{"compound": "Cs7TaO6", "space_group": "Ibam", "method": "r2SCAN+rVV10", "minimum Ta–O interatomic distance [Å]": 1.86, "minimum Cs–O interatomic distance [Å]": 2.87}
{"compound": "Al₈Ir₂Ti", "space_group": "#71", "method": "r2SCAN", "minimum Ir–Al interatomic distance [Å]": 2.55, "minimum Ti–Al interatomic distance [Å]": 2.66}
{"compound": "Ga₅Ti₃", "space_group": "#63", "method": "r2SCAN", "dNN(Ga–Ga) [Å]": 2.55, "minimum Ti–Ga interatomic distance [Å]": 2.57}
{"compound": "NbIrSr₂O₆", "space_group": "#225", "method": "r2SCAN", "minimum Nb–O interatomic distance [Å]": 1.97, "minimum Ir–O interatomic distance [Å]": 2.02, "minimum Sr–O interatomic distance [Å]": 2.82}
{"compound": "InY₃Na₄Se₈", "space_group": "#166", "method": "r2SCAN+rVV10", "minimum In–Se interatomic distance [Å]": 2.80, "minimum Y–Se interatomic distance [Å]": 2.85, "minimum Na–Se interatomic distance [Å]": 2.98}
{"compound": "NiAs-type titanium monoantimonide", "space_group": "#194", "method": "r2SCAN", "minimum Ti–Sb interatomic distance [Å]": 2.81}
{"compound": "Cr₄ZnCu₃O₁₂", "space_group": "#204", "method": "r2SCAN+U", "minimum Cu–O interatomic distance [Å]": 1.87, "minimum Cr–O interatomic distance [Å]": 1.93, "minimum Zn–O interatomic distance [Å]": 2.54}
{"compound": "SnPdHf", "space_group": "#186", "method": "r2SCAN", "minimum Pd–Sn interatomic distance [Å]": 2.69, "minimum Hf–Pd interatomic distance [Å]": 2.78}
{"compound": "LaICl₂", "space_group": "#11", "method": "r2SCAN+rVV10", "minimum La–Cl interatomic distance [Å]": 2.94, "minimum La–I interatomic distance [Å]": 3.32}
{"compound": "Cs₂HPO₄·2H₂O", "space_group": "#14", "method": "r2SCAN", "minimum H–O interatomic distance [Å]": 0.98, "minimum P–O interatomic distance [Å]": 1.53, "minimum Cs–O interatomic distance [Å]": 3.02}
{"compound": "Co₃MnU₂Si₄", "space_group": "#115", "method": "r2SCAN", "minimum Co–Si interatomic distance [Å]": 2.27, "minimum Mn–Si interatomic distance [Å]": 2.38, "minimum U–Co interatomic distance [Å]": 2.99}
{"compound": "C₁₀H₁₁Cl₂N₃Pd", "space_group": "#2", "method": "r2SCAN+rVV10", "minimum C–H interatomic distance [Å]": 1.08, "minimum C–N interatomic distance [Å]": 1.34, "minimum Pd–C interatomic distance [Å]": 1.95, "minimum Pd–Cl interatomic distance [Å]": 2.33}